layered hexagonal AlN (layers constrained to be planar) doped with 6.25% Ca on the cation sublattice and charge-compensated by 2.08% vacancies on the N sublattice, unstressed, disorder represented by a single Al$_{45}$Ca$_3$N$_{47}$ quasirandom cell / r2SCAN+rVV10 / mean net Bader charge of Al: 2.52 e / mean net Bader charge of Ca: 1.38 e / mean net Bader charge of N: -2.50 e
bare hexagonal La2O3(0001), C atom (bonded to O and 2 C, and to O of the surface) of intact adsorbed acetylacetone (enol), coverage 0.83 per nm² / r2SCAN ΔSCF on r2SCAN+rVV10 geometries (remark: not checked against measurements; at best metastable, as a reacted form is lower) / initial-state part of the C 1s shift (relative to C bonded to O and 2 C in gaseous Hacac, 1.31, 1.38 and 1.49 Å from its heavy neighbours): 0.46 eV
c-In$_2$O$_3$, Sc incorporated on the In sublattice (Sc$_\text{In}$), In(C2) site, q = +2, without phonon-carrier scattering, n$_{def}$ = 1e20 cm⁻³, T = 300 K, RTA / r2SCAN + T-matrix and Boltzmann transport (remark: this method missed its lab check on dopants that give free carriers; the defect's scattering is probably a little low) / phonon frequency at 50% thermal conductivity accumulation: 1.4 THz / MFP at the 50% point of the phonon thermal conductivity accumulation function: 130 nm
regular Si-Si bond with an added H atom near the SiO$_2$/relaxed Si$_{0.5}$Ge$_{0.5}$(001) interface, located in Si$_{0.5}$Ge$_{0.5}$, interface 2 at a distance of 0.7 Å / HISS (remark: one site in one model; not checked against measurements) / ΔE$_{rxn}$ for passivation at E$_F$ = (E$_C$ + E$_V$)/2 of Si$_{0.5}$Ge$_{0.5}$ (molecular H$_2$ reservoir, negative = exothermic): 0.96 eV
amorphous InGaZnO$_4$, O atom (bonded to 2 In and 2 Zn; 3.99 Å from the defect) at an O vacancy with one H 2.6 Å away (charge -1; as H on metal; the missing O was bonded to 1 In, 1 Ga and 1 Zn; the metals nearest to the vacant site are In at 1.5 Å, Ga at 1.6 Å, Ga at 2.6 Å, Ga at 3.5 Å and Ga at 3.6 Å) / HSE06 on r2SCAN geometries (remark: such values missed their lab check; a learned potential made the glass; the structure isn't a minimum in HSE06; metals trap two of the electrons, and in HSE06 such forms are almost never as stable as charge +1) / oxygen-17 quadrupolar coupling C_Q: 2.21 MHz
(111)-oriented polar orthorhombic Hf$_{0.5}$Zr$_{0.5}$O$_2$ (space group Pca2_1) between short-circuited (0001)-oriented ruthenium electrodes, 6 cation planes thick, ordered alloy, hcp Ru strained to fit the film, abrupt single-domain model, polarization counted from cubic fluorite, with Mg in place of all the outermost cations and 1 O removed for each outermost cation at its top interface, polarized away from the top interface / PBEsol with a finer k-mesh on r2SCAN+rVV10 geometries (remark: the same calculation in HSE06 missed its lab check) / n-type Schottky barrier with polarisation pointing away from the interface: 2.56 eV / electron barrier height for polarization directed toward the interface: 1.69 eV / hole Schottky barrier height with polarization pointing away from the interface: 1.44 eV / E$_F$ − E$_V$ at the interface that the polarisation points towards: 2.31 eV
diamond (C), Ba substitutional (Ba$_\text{C}$), electrically neutral / HSE06 (partly with r2SCAN force constants) + T-matrix (remark: not checked against measurements; from a small supercell, whose images affect the defect strongly) / lowest phonon resonance frequency (sharp or broad resonance) in the scattering phase shifts: 5.4 THz
a single Zn adatom on bare α-Al2O3(0001) / transition-state theory on HSE06//r2SCAN+rVV10 with r2SCAN+rVV10's prefactor (remark: the same calculation in r2SCAN+rVV10 missed its lab check on barriers; only a scale, as the barrier is under 3 kT) / jump rate per path along the easiest diffusion direction at 100 °C: 2.1e+11 s⁻¹ / jump rate per path along the easiest diffusion direction at 250 °C: 4.5e+11 s⁻¹ / jump rate per path along the easiest diffusion direction at 400 °C: 7e+11 s⁻¹
hafnon (HfSiO$_4$), Y–H complex (Y$_\text{Hf}$–H$_\text{i}$), charge +1, spin 1/2, about C1 symmetry, nucleus: O with 1 Si at 1.66 Å and 2 Hf at 2.20 to 2.26 Å, 2.43 Å from the atom with the most spin / DD-PBE0 on HSE06 geometries / isotropic hyperfine interaction with the oxygen-17 nucleus: -41.2 MHz / ¹⁷O dipolar hyperfine coupling T (A∥ = a$_{iso}$ + 2T): -47.7 MHz / oxygen-17 quadrupole coupling constant (QCC): 3.81 MHz / spin-up minus spin-down electron count in the atom's Voronoi cell: 0.286 electrons
gas-phase reaction CoCp(CO)2 + SiF(OSiH3)3 → CoF(CO)2 + Si(OSiH3)3(cyclo[CHCHCHCHCH]), second reactant: a molecular model of a fluoride; surface modeled: silica / PBE0-D3(BJ)//ωB97X-D3(BJ) (remark: not checked against measurements; another of the model's groups binds in the highest saddle, which may lie too low) / enthalpy of the transition state at 298 K relative to the separated reactants for step 2 of 2 on the triplet pathway: 146.6 kJ mol⁻¹
gas-phase ion-pair formation e⁻ + guan → (CH3)2CHNCNCH(CH3)2⁻ + NMe2⁺ (rearranged) + e⁻, parent molecule: the neutral radical of the N,N'-diisopropyl-2-dimethylamidoguanidinato ligand / ωB97M-V//ωB97X-D3(BJ) (remark: not checked against measurements) / 0 K thermochemical threshold energy: 6.98 eV
amorphous indium gallium oxide with an atomic In:Ga ratio of 1:1, O atom (bonded to 3 In and 1 Ga at 1.88 to 2.56 Å), quenched, defect-free, sample ID 7 / DFT-r2SCAN (remark: such values missed their lab check; a learned potential made the glass) / oxygen-17 quadrupolar coupling C_Q: 3.71 MHz / EFG asymmetry parameter η: 0.29
non-crystalline HfO$_2$ layer over a non-crystalline Al$_2$O$_3$ underlayer, Al atom (bonded to 5 O at 1.71 to 2.08 Å; 3.2 Å from the defect's centre; 0.8 Å into the amorphous Al2O3 from the interface) at an O vacancy (charge +2; 0.1 Å into the amorphous Al2O3 from the interface) in a stack / DFT-HSE06 (remark: one small model of the interface; includes a wider rearrangement of the stack; atoms move off their sites; a lower structure may be missing) / ground-state IAO charge of Al: 1.27 e
F/Si$_{0.5}$Ge$_{0.5}$(100)-(2×1) at a coverage of one F on each dimer atom, etch step (*Si)GeF3 + HF(g) → *SiH + GeF4(g) (HF breaking the last Ge-Si back bond; once the site has reacted with 2 F2), at the Ge that starts bonded to F at 1.70, F at 1.76, F at 1.76, F at 2.27 and Si at 2.37 Å, whose 2.37 Å bond breaks, 1.22 nm² cell / r2SCAN+rVV10 (remark: may include the relief of strain in an etched pit; one random arrangement of the alloy; other bonds change too) / outward surface dipole change per cell from before to after the step, with any gas-phase product removed: 0.20 e Å
MgO, Zr incorporated on the Mg sublattice (Zr$_\text{Mg}$), charge 0, spin 1, about D4h symmetry, nucleus: O with 5 Mg at 2.02 to 2.14 Å and 1 Zr at 2.21 Å, 2.21 Å from the atom with the most spin, mean of 4 alike / DFT-HSE06 / isotropic hyperfine interaction with the oxygen-17 nucleus: 0.43 MHz / ¹⁷O dipolar hyperfine coupling T (A∥ = a$_{iso}$ + 2T): -3.39 MHz / oxygen-17 quadrupole coupling constant (QCC): -1.07 MHz / EFG asymmetry parameter η: 0.16 / spin-up minus spin-down electron count in the atom's Voronoi cell: 0.065 electrons / integrated p spin density inside the atomic PAW sphere: 0.015 electrons
amorphous indium gallium zinc oxide with an atomic ratio of In:Ga:Zn = 1:3:2, Ga atom (bonded to 4 O; 3.91 Å from the defect) at an O vacancy (charge 0; the missing O was bonded to 1 In, 1 Ga and 2 Zn; nearest metals In at 1.5 Å, Zn at 1.8 Å, Ga at 2.0 Å, Zn at 2.5 Å and Ga at 3.6 Å) / HSE06 on r2SCAN geometries (remark: such values missed their lab check; a learned potential made the glass) / ⁷¹Ga quadrupole coupling constant (C_Q): 8.6 MHz